Simulation summary

According to DFT-r2SCAN, diffusion of Cu along the fcc Rh Σ5 (210)[001] symmetric tilt GB (remark: this method missed its lab check) has a Cu–V pair migration energy along [001] (Rh sites) of 1.12 eV, a Cu–V pair migration energy along [1-20] (Rh sites) of 1.43 eV, an Em^[001] (Cu interstitial/interstitialcy) of 1.29 eV and an Em^[1-20] (Cu interstitial/interstitialcy) of 1.79 eV.